With WC, we obtain for U2NiZnSn2 (space group P-6m2) (+1% biaxial strain in the (0001) plane) a net magnetic moment μ of 0.86 μB per atom. Calculations on IrCoAl2 (space group P4/mmm) (+1% biaxial strain in the (001) plane) with DFT (r2SCAN) yield a net magnetic moment μ of 0.10 μB per atom. With WC, we obtain for tetragonal TiGaCu$_2$S$_4$ (space group #82) a net magnetic moment μ of 0.12 μB per atom. Calculations on UCs$_2$Cl$_6$ (space group P-3m1) with DFT (PBEsol) yield a net magnetic moment μ of 0.22 μB per atom. Calculations on tetragonal RhCrHf$_2$ (space group #123) with r2SCAN+SOC yield a net magnetic moment μ of 0.24 μB per atom. With DFT (PBEsol), we obtain for monoclinic Cd$_2$FeSeTe$_2$ (space group #12) (at the lattice parameters of FeGe$_2$SeTe$_2$) (remark: doubtful: the cell's symmetry or starting geometry may have kept it from a lower structure) a net magnetic moment μ of 0.00 μB per atom. Calculations on Mn2NiIn3 (space group P4/mmm) with LAK yield a net magnetic moment μ of 1.21 μB per atom. With optB86b-vdW, we obtain for hexagonal ZnCeGe (space group #194) a net magnetic moment μ of 0.25 μB per atom. Calculations on cubic Ru$_7$Fe (space group #225) with SOGGA yield a net magnetic moment μ of 0.17 μB per atom. With hybrid DFT (HSE06), we obtain for tetragonal HgCr$_2$O$_4$ (mercury chromite) (space group #141) (-1% isotropic strain within the (100) plane) a net magnetic moment μ of 0.00 μB per atom. Calculations on orthorhombic PtPd$_3$CoMo$_5$ (space group #25) with DFT (r2SCAN) yield a net magnetic moment μ of 0.15 μB per atom. With mBEEF, we obtain for tetragonal HoSb$_2$O$_4$I (space group #123) a net magnetic moment μ of 0.50 μB per atom. Calculations on orthorhombic Ir$_2$Co$_3$PtFe$_2$ (space group #47) (at the lattice parameters of Fe$_2$PtPd$_3$Ir$_2$) with mTASK yield a net magnetic moment μ of 1.89 μB per atom. With LAK, we obtain for hexagonal ReMoSe$_4$ (space group #187) a net magnetic moment μ of 0.17 μB per atom. With sX-LDA, we obtain for rhombohedral CrP$_2$Se$_6$ (space group #146) a net magnetic moment μ of 0.22 μB per atom. Calculations on cubic SnRh$_2$Cr (space group #225) with DFT (PBEsol) yield a net magnetic moment μ of 0.97 μB per atom. Calculations on SrCo3V4O12 (space group Im-3) (on the lattice of CaCo3V4O12) with DFT (PBEsol) yield a net magnetic moment μ of 0.39 μB per atom. Calculations on Co3PdNi4 (space group Pmm2) with DFT (PBEsol) yield a net magnetic moment μ of 0.99 μB per atom. With DFT (PBEsol), we obtain for tetragonal CoLiRbSe$_2$ (space group #119) (remark: not the ground state) a net magnetic moment μ of 0.54 μB per atom. With DFT (PBEsol), we obtain for monoclinic C1 Mn2 (space group C2/m) (udud magnetic order) a net magnetic moment μ of 0.00 μB per atom. Calculations on cubic GaNiAuTi (space group #216) (at the lattice parameters of TiPdNiGa) with DFT (PBEsol) yield a net magnetic moment μ of 0.00 μB per atom. With r2SCAN+rVV10, we obtain for monoclinic Ag$_2$Sb$_2$MnSe$_6$ (space group #12) a net magnetic moment μ of 0.38 μB per atom. With DFT (PBEsol), we obtain for UCu$_{2}$P$_{2}$O$_{10}$ (space group C2/m) ((010) in-plane biaxial strain of +3%, no out-of-plane cell relaxation) a net magnetic moment μ of 0.00 μB per atom. With DFT (LDA), we obtain for rhombohedral TaCr$_3$Ag$_2$S$_8$ (space group #166) (120-degree spin ordering) a net magnetic moment μ of 0.00 μB per atom. Calculations on rhombohedral CdMn$_3$O$_4$ (space group #166) with LDA+U yield a net magnetic moment μ of 0.00 μB per atom. With HSE12, we obtain for tetragonal Ga$_5$NiTaTi (space group #123) (at the lattice parameters of TiTaNiAl$_5$) a net magnetic moment μ of 0.40 μB per atom. Calculations on orthorhombic CuCoRuTa (space group #47) with DFT (PBEsol) yield a net magnetic moment μ of 0.15 μB per atom. With DFT (r2SCAN), we obtain for ZrNb3CrN5 (space group Imm2) a net magnetic moment μ of 0.18 μB per atom. Calculations on Fe5Ga (space group C2/m) (spins ferromagnetic) with DFT (PBEsol) yield a net magnetic moment μ of 1.84 μB per atom. Calculations on orthorhombic AlCo$_4$Mn$_3$ (space group #65) (+0.75% isotropic strain within the (001) plane) with GAM yield a net magnetic moment μ of 1.71 μB per atom. Calculations on Fe8Co4GaGe3 (space group P-43m) with DFT (PBEsol) yield a net magnetic moment μ of 1.21 μB per atom. With DFT (r2SCAN), we obtain for monoclinic Au$_3$AgPd$_4$V$_4$ (space group #5) (+1% isotropic strain within the (001) plane) a net magnetic moment μ of 0.57 μB per atom.